Q: What does GGA-PBEsol give for Ag4In2B2PSe7 (P1) (mid pair) (remark: doubtful)?
A: The interaction energy of the pair (negative for attraction) is -0.155 eV.

Task: estimate the MACE-MPA-0 (machine-learned potential) result for a selenium dopant on a tantalum site in cubic double perovskite strontium aluminum tantalate (1 in every 4 substituted).
Answer: substitution energy 9.45 eV

Task: estimate the DFT-LDA result for MnReAl (I4mm) (remark: doubtful: it includes the strain energy of another functional's geometry).
Answer: energy of mixing from Mn2Al and Re2Al in the I4/mmm structure 4.539 meV/atom

Q: What does HSE06 hybrid DFT give for the (100) surface of Sc2Ti2Ge2N (I4/mmm) (4.0 Å film)?
A: The theoretical band gap is 0.00 eV.

Task: estimate the EAM (force field) result for the Ni2Cu4Al(11-20) surface (R3m) (5.1-Å-thick slab).
Answer: surface energy 1.67 J/m²

Q: What does r2SCAN meta-GGA give for the YPd2Si2(100) surface (I4/mmm) (10.2-Å-thick slab)?
A: The mean distance to the nearest neighbour is 2.522 Å, the distance between the film's outermost nuclei is 8.536 Å and the shortest distance between two atoms is 2.284 Å.

Task: estimate the r2SCAN meta-GGA result for the (10-11) surface of Sr6Pt2Pd (P-31m) (14.1 Å film).
Answer: mean distance to the nearest neighbour 2.981 Å, distance between the film's outermost nuclei 13.17 Å and shortest distance between two atoms 2.907 Å

Q: What does PET-MAD-S 1.6 (machine-learned potential) give for CaTi2Ir3 (P4/mmm)?
A: The shear modulus (Hill average) is 67.19 GPa, the Young's modulus (Hill average) is 174.8 GPa, the elastic constant C11 is 246.7 GPa, the elastic constant C12 is 104.5 GPa, the elastic constant C13 is 92.67 GPa and the elastic constant C33 is 246.3 GPa.